Calculated properties

Al2HfS5 (I-4m2); PET-MAD, harmonic, on a structure that the potential relaxed and DFT didn't; lowest zone-center optical phonon frequency (MLIP, imaginary shown as negative) 36 cm-1; ω_max(Γ) (MLIP, no LO-TO splitting) 492 cm-1; lowest phonon frequency at cell-doubling wavevectors from a machine-learning potential (negative if imaginary) 21 cm-1; imaginary soft-mode frequency from an ML potential (most negative value, 0 if none) 0 cm-1; maximum phonon frequency (machine-learning potential) 492 cm-1; average phonon frequency from a machine-learning interatomic potential 251 cm-1